Computed values

Calculations on Zr₄NbC₄ (space group I4/m, #87) with r2SCAN (remark: the magnetic order is undecided) yield a largest atomic magnetic moment of 0.13 μ_B, a magnitude of the spin polarisation P at the Fermi energy of 5 % and an energy advantage of parallel spin alignment over the best alternative arrangement of 3 meV per magnetic atom.
Calculations on Ba₇PbCu₂₄O₃₂ (space group Fmmm, #69) with r2SCAN+U yield a magnetic moment per atom of 0.0 Bohr magnetons per atom.
Calculations on PTe₁₆Se₇O₅₆ (space group Cm, #8) with HSE06+D3 yield a formation enthalpy of -0.9 eV per atom.
Calculations on Sc2Rh3Ga (space group R-3m) with r2SCAN yield a bulk modulus B_0 of 162 GPa.
Calculations on orthorhombic barium metasilicate with HSE06 (on a learned potential's structures, which DFT didn't relax again where its forces were small, with any size correction from that potential's own relaxations, and in HSE06's lattice) yield a HSE06 migration barrier of interstitial Cu along the lowest-energy path of 0.301 eV.
Calculations on BaThN₂ (space group P6₃/mmc, #194) with r2SCAN+rVV10 yield a bulk modulus B_0 of 117 GPa.
Calculations on Zr₃C₂N (space group Immm, #71) with r2SCAN yield a formation enthalpy of -1.4 eV per atom.
With r2SCAN, we obtain for HfTe₄ (space group P2₁/m, #11) a shear modulus of 13 GPa and a modulus of elasticity of 30 GPa.
With r2SCAN, we obtain for MnFe₃ (space group P4/mmm, #123) a formation enthalpy of 0.1 eV per atom.
With r2SCAN+rVV10, we obtain for the (111) surface of Tl2SnCl6 (space group Fm-3m) an ionization potential (semilocal DFT) of 7.56 eV and an electron affinity χ from a semilocal functional of 4.76 eV.
Calculations on interstitial Zn in Bi7Ta3O18 (space group P1) with the study of a defect (r2SCAN, against HSE06's band edges) yield a defect formation enthalpy at mid-gap E_F under the growth conditions most favourable to the defect of 0.94 eV and a ΔE_f of the interstitial (E_F at mid-gap, μ of the pure element) of -0.17 eV.
Calculations on Er₂Ir₂In (space group P4/mbm, #127) (elements: metals) with r2SCAN yield a formation energy E_f of the most favorable swap defect between two different elements of 1.12 eV.
Calculations on the (131̄) surface plane of Ta₂Ni₇ (space group C2/m, #12) (no spin) with r2SCAN yield an E_surf of 2.7 J m-2.
Calculations on AgHg₂GaTe₄ (space group I4̄2m, #121) with derived from HSE06, and from the study of doping limits (r2SCAN+rVV10, against HSE06's band edges) yield a separation of the n-type and p-type Fermi-level pinning energies of 0.48 eV.
With r2SCAN, we obtain for Ba3Ti2O7 (space group Fmm2) a formation enthalpy of -3.3 eV per atom.
Calculations on CsDyS₂ (space group R3̄m, #166) with optB86b-vdW (remark: 4f levels left out) yield a computed E_gap of 2.0 eV.
With HSEsol, we obtain for Ca₇MgSc₁₆Se₃₂ (space group C2/m, #12) (no spin) an average volume per atom of 24 Å3/atom.
With r2SCAN+rVV10, we obtain for Cd4ZnSe5 (space group R3m) a magnetic moment per atom of 0.0 Bohr magnetons per atom.
Calculations on Ti6PdSn (space group Pm-3) with r2SCAN (remark: the magnetic order is undecided) yield a magnetic moment per atom of 0.1 Bohr magnetons per atom.
With the study of adsorption in BEEF-vdW (on RPBE's structures), we obtain for the (112) surface plane of HoFeSi₃ (space group I4mm, #107) a BEEF-vdW ensemble uncertainty in the H adsorption energy of 0.08 eV, a Bayesian error estimate for the CH₃ adsorption energy (BEEF-vdW) of 0.13 eV and a standard deviation of E_ads(H) − E_ads(CH₃) over the BEEF-vdW ensemble of 0.07 eV.
With r2SCAN, we obtain for the (310) surface plane of Mg₂Ir₅ZnB₂ (space group P4/mbm, #127) an E_surf of 2.2 J m-2.
With PBEsol, we obtain for the (001) surface plane of Ti₂V₂C₃ (space group C2/m, #12) an E_surf of 2.7 J m-2.
Calculations on BiCu₁₆Al₁₅Se₁₆S₁₆ (space group C2, #5) with r2SCANh yield an average volume per atom of 20 Å3/atom.
Calculations on CuGa₂AsTe₂ (space group I4̄m2, #119) with r2SCAN yield a bulk modulus B_0 of 60 GPa.
With r2SCAN, we obtain for Nb₂₅S₄₈ (space group Cm, #8) an average volume per atom of 20 Å3/atom.
Calculations on ThRh₂In₂ (space group P4/nmm, #129) with r2SCAN yield a mass density of 10.34 g cm⁻³, an energy above the convex hull of competing phases of 178 meV per atom, an E_coh per atom of 4.88 eV per atom and a D(E_F) of 0.78 per eV per atom.
Calculations on the (111) surface plane of Pd₃Ge₂ (space group Cmcm, #63) with RPBE yield an E_surf of 0.8 J m-2.
Calculations on the (001) surface plane of AuHf₇O₁₆ (space group P1, #1) with r2SCAN (remark: may be polar) yield an E_surf of 1.2 J m-2.
With an optimally tuned hybrid with spin-orbit coupling, we obtain for Cu₄TiS₄ (space group I4̄2m, #121) a computed E_gap of 2.4 eV.
Calculations on MgIn₇Nb₈F₄₈ (space group R3̄, #148) with PBEsol yield a shear modulus of 4 GPa and a modulus of elasticity of 9 GPa.
With the study of adsorption in HSE06+D4 (starting from r2SCAN's structures), we obtain for the (112) surface plane of Pd₄Se (space group P4̄2₁c, #114) an E_ads(C) from HSE06+D4 of 2.26 eV.
With r2SCAN, we obtain for the (010) surface plane of Lu₁₅AlO₁₆Se₈ (space group Cm, #8) an E_surf of 1.0 J m-2.